| crystal | symmetry | system | measured | method | remark | result |
|---|---|---|---|---|---|---|
| Pb3ZrSn2O9 | Pmm2 | - | - | SevenNet-l3i5 (machine-learned potential) | - | volume per atom 14.6 Å^3/atom |
| SnSe2 | - | sheet, +1.2% biaxial strain in its plane | - | HSE06@PBE | - | calculated lowest direct band-gap energy E_dir 1.736 eV |
| GaAlO3 | No. 155 | external pressure of 5 GPa | - | PET-OMAD-S (machine-learned potential) | - | lowest optical phonon frequency at Γ (imaginary shown as negative) 196.9 cm⁻¹ |
| BC8 C | - | - | C (pyrolytic graphite, P63/mmc): density 2.2 g/cm³ (298 K) | DFT-PBE | - | density 3.557 g/cm³; mean nearest-neighbor separation 1.456 angstrom; lattice parameter along the a axis 4.477 angstrom; mean distance d_avg of the 4 nearest atoms from the C site 1.587 angstrom |
| SrCN2 | No. 166 | using the CaCN2 cell parameters | - | DFT-PBEsol | without LO-TO splitting | highest Γ-point phonon frequency 2167 cm⁻¹ |
| VRuSi | No. 157 | using the WRuSi cell parameters | - | DFT-PBEsol | - | mean nearest-neighbor separation 2.447 angstrom; mean distance d_avg of the 15 nearest atoms from the V site 2.880 angstrom |
| WPtS2Se2 | - | sheet | - | DFT-PBE | - | calculated electronic band gap 0.00 eV |
| monoclinic InSe | No. 12 | - | InSe (rhombohedral, R3m): smallest direct gap 1.35 eV | PBE+D3(BJ) | - | calculated lowest direct band-gap energy E_dir 1.014 eV |